Relaxed structures from a DFT study of interstitial Cu at the Al core of the 30° Shockley partial in AlSb (F-43m)

They can include metastable forms and reference structures, such as a clean host or a free molecule. Learned potentials proposed many of the starting structures, and made any amorphous part.

The defect in the perfect supercell (Al288CuSb288, charge -3), relaxed in r2SCAN:
577
Lattice="22.7057 -21.4071 0 22.7057 21.4071 0 0 0 17.4789" pbc="T T T"
Sb 22.71 -18.731 -0.001
Al 25.23 -17.841 -0.002
Sb 17.661 -15.167 -0.001
Sb 25.231 -15.166 -0.002
Al 20.183 -14.276 -0.001
Sb 12.616 -11.598 -0.001
Sb 20.184 -11.6 -0.002
Al 15.138 -10.706 -0.001
Al 30.275 -10.706 -0.002
Sb 15.138 -8.031 -0.001
Al 10.092 -7.138 -0.001
Al 32.806 -7.15 0.017
Sb 10.093 -4.463 -0.001
Al 5.043 -3.573 -0.001
Sb 5.045 -0.897 -0.001
Sb 42.893 -0.885 0.005
Al 0 0.001 0.001
Al 37.853 -0.006 0.015
Sb 37.844 2.671 0
Al 32.8 3.564 -0.001
Al 40.366 3.563 0.001
Sb 32.798 6.241 -0.001
Al 12.609 7.128 -0.002
Al 27.752 7.131 -0.002
Al 35.321 7.133 -0.001
Sb 12.604 9.798 0.001
Sb 27.752 9.807 -0.001
Al 30.274 10.7 -0.001
Sb 30.276 13.376 -0.001
Sb 25.229 16.942 0
Al 17.613 14.298 0.079
Al 21.444 -17.845 2.184
Sb 21.446 -15.168 2.183
Sb 29.015 -15.169 2.182
Al 16.401 -14.275 2.184
Al 23.969 -14.277 2.183
Sb 16.4 -11.599 2.183
Sb 23.968 -11.601 2.182
Sb 31.54 -11.597 2.181
Al 11.354 -10.706 2.184
Al 18.924 -10.709 2.183
Al 26.491 -10.71 2.182
Al 34.057 -10.685 2.181
Sb 11.354 -8.03 2.183
Sb 18.922 -8.033 2.182
Sb 26.49 -8.034 2.181
Sb 34.114 -8.013 2.182
Al 13.878 -7.139 2.183
Al 21.446 -7.142 2.182
Al 29.014 -7.144 2.181
Al 36.696 -7.1 2.185
Sb 6.308 -4.464 2.183
Sb 13.877 -4.463 2.183
Sb 21.445 -4.466 2.182
Sb 29.013 -4.466 2.182
Sb 36.53 -4.424 2.184
Al 39.101 -3.666 2.184
Al 8.831 -3.572 2.184
Al 16.4 -3.572 2.182
Al 23.967 -3.575 2.181
Al 31.539 -3.576 2.182
Sb 1.262 -0.898 2.184
Sb 8.83 -0.897 2.183
Sb 16.399 -0.896 2.182
Sb 23.968 -0.898 2.181
Sb 31.539 -0.898 2.182
Sb 39.104 -0.937 2.184
Al 3.784 -0.007 2.184
Al 11.353 -0.005 2.183
Al 18.922 -0.005 2.181
Al 26.491 -0.006 2.181
Al 34.063 -0.005 2.183
Al 41.609 -0.006 2.184
Sb 3.785 2.67 2.183
Sb 11.353 2.671 2.182
Sb 18.922 2.67 2.181
Sb 26.491 2.671 2.182
Sb 34.061 2.673 2.183
Sb 41.627 2.67 2.184
Al 6.308 3.562 2.183
Al 13.876 3.564 2.181
Al 21.444 3.564 2.181
Al 29.013 3.563 2.182
Al 36.584 3.566 2.183
Sb 13.877 6.239 2.181
Sb 21.442 6.239 2.182
Sb 29.014 6.24 2.183
Sb 36.582 6.242 2.184
Al 8.831 7.134 2.182
Al 16.398 7.14 2.181
Al 23.964 7.133 2.182
Al 31.536 7.134 2.183
Sb 16.398 9.813 2.183
Sb 23.965 9.808 2.183
Sb 31.536 9.809 2.184
Al 18.937 10.676 2.182
Al 26.487 10.701 2.183
Sb 18.971 13.338 2.182
Sb 26.489 13.377 2.183
Al 21.47 14.258 2.183
Al 29.012 14.267 2.184
Cu 16.413 15.175 2.175
Sb 21.437 16.94 2.184
Al 23.958 17.831 2.184
Al 32.807 -7.149 4.347
Al 17.605 14.302 4.278
Sb 22.71 -18.731 4.369
Al 25.23 -17.841 4.368
Sb 17.661 -15.167 4.369
Sb 25.231 -15.166 4.368
Al 20.183 -14.276 4.368
Al 27.752 -14.275 4.366
Sb 12.616 -11.598 4.369
Sb 20.183 -11.6 4.368
Sb 27.753 -11.6 4.367
Al 15.138 -10.706 4.368
Al 22.706 -10.709 4.367
Al 30.275 -10.706 4.364
Sb 15.138 -8.031 4.368
Sb 22.706 -8.033 4.367
Sb 30.279 -8.031 4.364
Al 10.092 -7.138 4.368
Al 17.66 -7.139 4.367
Al 25.228 -7.142 4.366
Sb 10.093 -4.463 4.368
Sb 17.66 -4.464 4.367
Sb 25.228 -4.466 4.366
Sb 32.786 -4.471 4.373
Sb 40.39 -4.427 4.409
Al 5.043 -3.573 4.368
Al 12.614 -3.57 4.368
Al 20.183 -3.572 4.367
Al 27.752 -3.574 4.366
Al 35.297 -3.555 4.377
Sb 5.045 -0.897 4.369
Sb 12.614 -0.895 4.367
Sb 20.183 -0.897 4.366
Sb 27.753 -0.897 4.366
Sb 35.323 -0.882 4.375
Sb 42.894 -0.884 4.364
Al 0.001 0.001 4.367
Al 7.566 -0.005 4.368
Al 15.136 -0.002 4.367
Al 22.707 -0.006 4.366
Al 30.279 -0.007 4.367
Al 37.853 -0.005 4.353
Sb 7.567 2.669 4.368
Sb 15.137 2.672 4.366
Sb 22.706 2.67 4.365
Sb 30.276 2.671 4.367
Sb 37.844 2.672 4.368
Al 10.088 3.561 4.367
Al 17.66 3.565 4.365
Al 25.229 3.563 4.366
Al 32.8 3.564 4.367
Al 40.366 3.564 4.367
Sb 10.087 6.234 4.366
Sb 17.66 6.239 4.364
Sb 25.228 6.239 4.366
Sb 32.798 6.241 4.368
Al 12.608 7.128 4.364
Al 20.184 7.127 4.373
Al 27.752 7.131 4.367
Al 35.321 7.133 4.368
Sb 12.603 9.798 4.36
Sb 20.183 9.798 4.378
Sb 27.752 9.808 4.367
Al 15.129 10.673 4.384
Al 22.702 10.701 4.368
Al 30.274 10.7 4.368
Sb 15.111 13.335 4.414
Sb 22.715 13.377 4.379
Sb 30.276 13.376 4.369
Al 25.232 14.266 4.374
Sb 25.229 16.942 4.367
Al 20.201 17.85 4.383
Al 29.015 -7.143 6.548
Sb 36.584 -4.466 6.547
Sb 13.878 6.241 6.549
Al 11.356 10.702 6.548
Sb 18.898 13.393 6.509
Al 21.445 -17.845 6.553
Sb 21.445 -15.168 6.553
Sb 29.014 -15.169 6.551
Al 16.4 -14.275 6.553
Al 23.969 -14.278 6.553
Sb 16.4 -11.599 6.553
Sb 23.968 -11.602 6.552
Sb 31.537 -11.599 6.55
Al 11.354 -10.705 6.553
Al 18.924 -10.709 6.553
Al 26.491 -10.711 6.551
Sb 11.355 -8.03 6.553
Sb 18.922 -8.033 6.552
Sb 26.491 -8.034 6.551
Sb 34.044 -8.029 6.553
Al 13.879 -7.139 6.553
Al 21.445 -7.143 6.551
Al 36.567 -7.149 6.574
Sb 6.309 -4.463 6.553
Sb 13.877 -4.463 6.552
Sb 21.445 -4.466 6.551
Sb 29.007 -4.466 6.554
Al 8.832 -3.571 6.553
Al 16.401 -3.572 6.552
Al 23.968 -3.575 6.551
Al 31.53 -3.576 6.554
Al 39.106 -3.555 6.574
Sb 1.261 -0.898 6.552
Sb 8.831 -0.896 6.553
Sb 16.399 -0.896 6.551
Sb 23.968 -0.898 6.551
Sb 31.538 -0.897 6.553
Sb 39.097 -0.882 6.555
Al 3.783 -0.006 6.554
Al 11.354 -0.004 6.553
Al 18.922 -0.005 6.551
Al 26.491 -0.006 6.55
Al 34.06 0.005 6.555
Al 41.626 -0.007 6.551
Sb 3.785 2.67 6.553
Sb 11.354 2.672 6.551
Sb 18.922 2.67 6.55
Sb 26.491 2.671 6.551
Sb 34.058 2.68 6.556
Sb 41.627 2.671 6.553
Al 6.308 3.562 6.553
Al 13.876 3.566 6.551
Al 21.445 3.56 6.553
Al 29.013 3.564 6.551
Al 36.584 3.566 6.551
Sb 21.447 6.233 6.555
Sb 29.013 6.24 6.552
Sb 36.582 6.243 6.554
Al 8.831 7.132 6.551
Al 16.404 7.127 6.555
Al 23.966 7.132 6.552
Al 31.536 7.133 6.552
Sb 16.41 9.797 6.559
Sb 23.967 9.807 6.553
Sb 31.536 9.809 6.553
Al 18.923 10.721 6.554
Al 26.489 10.7 6.553
Sb 26.497 13.375 6.557
Al 21.425 14.258 6.555
Al 29.017 14.269 6.555
Sb 21.456 16.936 6.559
Al 23.972 17.831 6.557
Sb 22.706 -18.738 8.738
Al 25.227 -17.845 8.738
Sb 17.661 -15.167 8.739
Sb 25.229 -15.169 8.738
Al 20.183 -14.276 8.738
Al 27.751 -14.276 8.737
Sb 12.615 -11.596 8.738
Sb 20.184 -11.6 8.738
Sb 27.752 -11.601 8.736
Al 15.138 -10.706 8.738
Al 22.706 -10.709 8.737
Al 30.275 -10.708 8.735
Sb 15.139 -8.03 8.738
Sb 22.705 -8.034 8.736
Sb 30.268 -8.032 8.738
Al 10.094 -7.138 8.739
Al 17.661 -7.139 8.737
Al 25.227 -7.142 8.735
Al 32.791 -7.14 8.738
Sb 10.095 -4.462 8.737
Sb 17.66 -4.464 8.736
Sb 25.227 -4.466 8.736
Sb 32.798 -4.463 8.737
Sb 40.366 -4.471 8.744
Al 5.049 -3.572 8.74
Al 12.616 -3.57 8.737
Al 20.183 -3.573 8.735
Al 27.75 -3.574 8.738
Al 35.326 -3.574 8.732
Sb 5.047 -0.896 8.739
Sb 12.615 -0.895 8.737
Sb 20.184 -0.898 8.735
Sb 27.752 -0.897 8.736
Sb 35.321 -0.895 8.738
Sb 42.888 -0.899 8.737
Al 7.568 -0.003 8.738
Al 15.137 -0.002 8.736
Al 22.707 -0.008 8.736
Al 30.277 -0.005 8.735
Al 37.842 0.003 8.74
Sb 7.57 2.673 8.738
Sb 15.138 2.673 8.736
Sb 22.707 2.667 8.736
Sb 30.275 2.672 8.737
Sb 37.842 2.68 8.741
Al 10.092 3.567 8.736
Al 17.662 3.561 8.738
Al 25.23 3.562 8.736
Al 32.798 3.567 8.739
Al 40.367 3.563 8.738
Sb 10.093 6.242 8.735
Sb 17.663 6.234 8.739
Sb 25.23 6.238 8.736
Sb 32.797 6.244 8.739
Al 12.617 7.136 8.735
Al 20.185 7.133 8.736
Al 27.753 7.131 8.737
Al 35.32 7.135 8.737
Sb 12.617 9.811 8.734
Sb 20.182 9.809 8.734
Sb 27.753 9.807 8.738
Al 15.143 10.702 8.734
Al 22.705 10.699 8.738
Al 30.275 10.701 8.738
Sb 15.145 13.378 8.744
Sb 22.705 13.375 8.735
Sb 30.279 13.377 8.739
Al 17.676 14.257 8.722
Al 25.227 14.265 8.738
Sb 25.236 16.942 8.742
Al 20.182 17.83 8.735
Al 22.704 21.399 8.737
Al 21.445 -17.847 10.923
Sb 21.445 -15.17 10.923
Sb 29.015 -15.168 10.921
Al 16.401 -14.275 10.923
Al 23.969 -14.279 10.922
Sb 16.4 -11.599 10.923
Sb 23.968 -11.602 10.922
Sb 31.538 -11.599 10.921
Al 11.355 -10.705 10.923
Al 18.924 -10.709 10.923
Al 26.491 -10.711 10.921
Sb 11.357 -8.029 10.923
Sb 18.922 -8.033 10.922
Sb 26.485 -8.034 10.921
Sb 34.061 -8.028 10.921
Al 13.88 -7.139 10.923
Al 21.446 -7.143 10.921
Al 29.007 -7.141 10.921
Al 36.589 -7.139 10.922
Sb 6.314 -4.463 10.923
Sb 13.878 -4.463 10.922
Sb 21.443 -4.466 10.921
Sb 29.014 -4.464 10.921
Sb 36.58 -4.462 10.923
Al 8.836 -3.571 10.923
Al 16.401 -3.572 10.922
Al 23.965 -3.576 10.921
Al 31.538 -3.572 10.921
Al 39.106 -3.578 10.922
Sb 1.261 -0.898 10.923
Sb 8.832 -0.895 10.922
Sb 16.4 -0.896 10.921
Sb 23.969 -0.9 10.921
Sb 31.536 -0.895 10.922
Sb 39.102 -0.897 10.923
Al 3.784 -0.006 10.923
Al 11.355 -0.003 10.922
Al 18.924 -0.009 10.921
Al 26.49 -0.005 10.921
Al 34.06 -0.004 10.922
Al 41.626 -0.008 10.923
Sb 3.785 2.67 10.922
Sb 11.355 2.673 10.921
Sb 18.925 2.666 10.921
Sb 26.491 2.671 10.921
Sb 34.059 2.674 10.923
Sb 41.627 2.67 10.923
Al 6.309 3.563 10.922
Al 13.877 3.566 10.921
Al 21.445 3.562 10.92
Al 29.013 3.564 10.922
Al 36.58 3.572 10.923
Sb 13.877 6.242 10.92
Sb 21.445 6.237 10.921
Sb 29.014 6.24 10.922
Sb 36.58 6.247 10.923
Al 8.833 7.132 10.921
Al 16.401 7.134 10.921
Al 23.966 7.131 10.921
Al 31.535 7.136 10.922
Sb 16.401 9.809 10.922
Sb 23.968 9.806 10.922
Sb 31.537 9.811 10.923
Al 11.357 10.703 10.92
Al 18.925 10.702 10.921
Al 26.49 10.7 10.922
Sb 18.921 13.376 10.921
Sb 26.492 13.376 10.923
Al 21.444 14.263 10.922
Al 29.015 14.268 10.923
Sb 21.444 16.941 10.923
Al 23.966 17.832 10.923
Sb 22.706 -18.738 13.109
Al 25.227 -17.845 13.108
Sb 17.661 -15.167 13.108
Sb 25.229 -15.17 13.107
Al 20.183 -14.276 13.108
Al 27.751 -14.276 13.106
Sb 12.615 -11.596 13.109
Sb 20.183 -11.6 13.107
Sb 27.752 -11.601 13.106
Al 15.138 -10.706 13.108
Al 22.706 -10.709 13.107
Al 30.275 -10.708 13.106
Sb 15.139 -8.03 13.108
Sb 22.704 -8.034 13.107
Sb 30.268 -8.032 13.103
Al 10.094 -7.138 13.107
Al 17.661 -7.139 13.107
Al 25.227 -7.142 13.107
Al 32.792 -7.14 13.105
Sb 10.095 -4.462 13.109
Sb 17.66 -4.464 13.107
Sb 25.226 -4.466 13.105
Sb 32.798 -4.463 13.106
Sb 40.366 -4.471 13.102
Al 5.049 -3.573 13.106
Al 12.616 -3.57 13.107
Al 20.183 -3.573 13.107
Al 27.749 -3.573 13.104
Al 35.325 -3.575 13.113
Sb 5.047 -0.896 13.108
Sb 12.615 -0.895 13.107
Sb 20.184 -0.898 13.106
Sb 27.752 -0.897 13.106
Sb 35.321 -0.896 13.107
Sb 42.887 -0.899 13.109
Al 7.568 -0.003 13.107
Al 15.137 -0.002 13.106
Al 22.707 -0.008 13.105
Al 30.277 -0.005 13.108
Al 37.842 0.002 13.106
Sb 7.57 2.672 13.107
Sb 15.138 2.672 13.105
Sb 22.708 2.667 13.104
Sb 30.275 2.672 13.107
Sb 37.842 2.679 13.105
Al 10.092 3.567 13.106
Al 17.662 3.561 13.104
Al 25.23 3.562 13.106
Al 32.798 3.568 13.105
Al 40.367 3.563 13.108
Sb 10.093 6.242 13.106
Sb 17.663 6.234 13.102
Sb 25.23 6.238 13.106
Sb 32.797 6.244 13.107
Al 12.617 7.136 13.107
Al 20.185 7.133 13.105
Al 27.753 7.13 13.107
Al 35.32 7.135 13.109
Sb 12.617 9.811 13.107
Sb 20.183 9.808 13.108
Sb 27.753 9.807 13.107
Al 15.142 10.702 13.109
Al 22.705 10.699 13.106
Al 30.275 10.701 13.108
Sb 15.144 13.378 13.1
Sb 22.705 13.375 13.11
Sb 30.279 13.377 13.107
Al 17.674 14.257 13.119
Al 25.227 14.265 13.107
Sb 25.235 16.942 13.105
Al 20.182 17.829 13.111
Al 22.704 21.399 13.109
Al 21.445 -17.845 15.293
Sb 21.445 -15.169 15.292
Sb 29.014 -15.169 15.291
Al 16.401 -14.275 15.293
Al 23.969 -14.278 15.292
Sb 16.4 -11.599 15.293
Sb 23.968 -11.602 15.291
Sb 31.537 -11.599 15.291
Al 11.354 -10.705 15.293
Al 18.924 -10.709 15.293
Al 26.491 -10.711 15.291
Sb 11.355 -8.03 15.293
Sb 18.922 -8.033 15.292
Sb 26.49 -8.034 15.29
Sb 34.044 -8.029 15.29
Al 13.879 -7.139 15.293
Al 21.445 -7.143 15.292
Al 29.014 -7.143 15.293
Al 36.568 -7.149 15.272
Sb 6.309 -4.463 15.293
Sb 13.877 -4.463 15.292
Sb 21.445 -4.466 15.291
Sb 29.007 -4.466 15.288
Sb 36.583 -4.466 15.299
Al 8.832 -3.571 15.293
Al 16.401 -3.572 15.292
Al 23.968 -3.575 15.291
Al 31.53 -3.576 15.289
Al 39.106 -3.557 15.273
Sb 1.261 -0.899 15.295
Sb 8.831 -0.895 15.292
Sb 16.399 -0.896 15.291
Sb 23.968 -0.898 15.291
Sb 31.539 -0.897 15.291
Sb 39.097 -0.883 15.292
Al 3.783 -0.006 15.293
Al 11.354 -0.004 15.291
Al 18.922 -0.006 15.291
Al 26.49 -0.006 15.291
Al 34.06 0.005 15.289
Al 41.626 -0.008 15.296
Sb 3.785 2.67 15.292
Sb 11.354 2.672 15.291
Sb 18.922 2.67 15.291
Sb 26.491 2.671 15.292
Sb 34.058 2.68 15.29
Sb 41.627 2.671 15.294
Al 6.308 3.562 15.292
Al 13.876 3.565 15.29
Al 21.445 3.559 15.288
Al 29.013 3.564 15.292
Al 36.584 3.566 15.295
Sb 13.877 6.241 15.291
Sb 21.447 6.233 15.287
Sb 29.013 6.24 15.293
Sb 36.582 6.243 15.293
Al 8.831 7.132 15.291
Al 16.404 7.127 15.286
Al 23.966 7.132 15.291
Al 31.536 7.133 15.293
Sb 16.409 9.797 15.285
Sb 23.967 9.807 15.292
Sb 31.536 9.809 15.293
Al 11.355 10.702 15.293
Al 18.923 10.718 15.288
Al 26.489 10.699 15.292
Sb 18.9 13.39 15.33
Sb 26.497 13.375 15.289
Al 21.426 14.258 15.29
Al 29.017 14.268 15.291
Sb 21.455 16.936 15.288
Al 23.972 17.83 15.289
Sb 40.389 -4.429 17.437
Sb 15.114 13.336 17.434
Al 27.752 -14.275 17.476
Sb 27.752 -11.6 17.475
Al 22.706 -10.709 17.476
Sb 22.706 -8.034 17.476
Sb 30.278 -8.031 17.477
Al 17.66 -7.139 17.477
Al 25.228 -7.142 17.475
Sb 17.66 -4.463 17.476
Sb 25.228 -4.466 17.475
Sb 32.785 -4.471 17.469
Al 12.614 -3.57 17.477
Al 20.183 -3.572 17.476
Al 27.752 -3.575 17.476
Al 35.297 -3.556 17.469
Sb 12.614 -0.895 17.476
Sb 20.183 -0.897 17.475
Sb 27.753 -0.897 17.475
Sb 35.323 -0.882 17.47
Al 7.566 -0.005 17.477
Al 15.136 -0.003 17.475
Al 22.707 -0.006 17.476
Al 30.279 -0.007 17.477
Sb 7.567 2.669 17.477
Sb 15.137 2.672 17.475
Sb 22.706 2.67 17.475
Sb 30.276 2.671 17.476
Al 10.088 3.562 17.476
Al 17.66 3.564 17.476
Al 25.229 3.563 17.476
Sb 10.087 6.235 17.475
Sb 17.66 6.238 17.476
Sb 25.228 6.239 17.476
Al 20.185 7.126 17.469
Sb 20.183 9.797 17.465
Al 15.129 10.674 17.461
Al 22.702 10.7 17.477
Sb 22.715 13.376 17.466
Al 25.232 14.266 17.471
Al 20.2 17.849 17.463
